When Hg2Be3Se3Te2 (Cm) is calculated with MACE-MPA-0 (machine-learned potential), the E_f is -0.38 eV atom⁻¹.
We ran DFT-r2SCAN on intermetallic U2Ir2In (P4/mbm) (remark: doubtful) and found that its E_f is -0.62 eV atom⁻¹.
When Fe4CoPd3 (P4/mmm) is calculated with DFT-HSE06 (remark: doubtful: it includes the strain energy of another functional's geometry), the E_f is -0.33 eV atom⁻¹.
When intermetallic Fe3Co6Ni2Pd4 (P1) is calculated with DFT-HSE06 (remark: doubtful: it includes the strain energy of another functional's geometry), the E_f is -0.12 eV atom⁻¹.
We ran PET-OMat-S (machine-learned potential) on intermetallic NiCo3Ag3Cu (P-4m2) and found that its E_f is 0.34 eV atom⁻¹.
When the lanthanum platinum zinc antimonide La2Pt3ZnSb4 (P-4m2) is calculated with DFT-r2SCAN, the E_f is -0.89 eV atom⁻¹.
When In4AlNSb4 (R3m) is calculated with PET-OMat-S (machine-learned potential), the E_f is 0.18 eV atom⁻¹.
When intermetallic Pd5AuIn4 (P4/mmm) is calculated with MACE-MPA-0 (machine-learned potential), the E_f is -0.46 eV atom⁻¹.